chlorine diffusion in bulk face-centered cubic copper by DFT (r2SCAN) (remark: this method missed its lab check) → migration energy of the Cl–vacancy pair on Cu sites 1.16 eV